DFT results

Within PBEsol on rescaled r2SCAN geometries, a freestanding 5.07 nm thick membrane with (111) surface orientation, made of aluminium (Al) (Fm-3m) (22-layer slab) (remark: this method missed its lab check on elements' work functions) is found to have a work function of 4.11 eV.

Within binary-encounter-Bethe (BEB) theory on Hartree-Fock orbitals with an ωB97M-V threshold, gaseous HfCpF3 (name: (cyclopentadienyl)trifluorohafnium) (remark: not checked against measurements; Hartree-Fock's electronic state may differ from DFT's) is found to have an electron-impact ionization rate coefficient (Maxwellian electrons, kT = 2 eV) of 2.8e-16 m³/s, an electron-impact ionization rate coefficient (Maxwellian electrons, kT = 3 eV) of 2.2e-15 m³/s, an electron-impact ionization rate coefficient (Maxwellian electrons, kT = 5 eV) of 1.5e-14 m³/s and an electron-impact ionization rate coefficient (Maxwellian electrons, kT = 10 eV) of 8.6e-14 m³/s.

vacancy-compensated Be-doped Pca2₁ ZrO2, Be on 9.38% of cation sites and vacancies on 4.69% of O sites (stress-free, one Zr29Be3O61 SQS, monodomain, 1 = long axis, 3 = polarization direction with fluorite as the nonpolar reference) was studied in r2SCAN+rVV10 (remark: not checked against measurements; a more distorted form of the stress-free polar phase is lower), where its piezoelectric constant e33 equals -0.04 C/m², its piezoelectric constant e31 equals -0.07 C/m², its piezoelectric constant e32 equals -0.44 C/m², its piezoelectric constant e15 equals 0.11 C/m² and its piezoelectric constant e24 equals 0.59 C/m².

Within LC-ωPBE-D3(BJ)/SMD//B3LYP-D4, the hydrolysis of the Si-H bond of Si(GeH3)(OH)2-H (SiGe cluster model) in water (associative mechanism, in pure water, 3 extra water molecules treated explicitly) (remark: this method missed its lab check; in ωB97M-V/SMD it lies below a neighboring minimum, so is no barrier from that side) is found to have a Gibbs energy of the first transition state relative to the separated reactants (Si-O forms and 2 H transfers, 25 °C) of 87.7 kJ/mol.